Computed values

InLi₂RbBr₄Cl₂ (space group P1̄); r²SCAN; computed energy band gap 3.74 eV
LaAcK₂Se₄ (space group P2/m); r²SCAN; mean atomic volume 33.6 Å³ per atom
AlTa₃B₈ (space group P6/mmm); r2SCAN+rVV10; formation energy -0.52 eV atom⁻¹
TaAu₃SSe₃ (space group R3m); r2SCAN+D3(BJ)-ATM (remark: without LO-TO splitting); highest Γ-point phonon frequency 363 cm^-1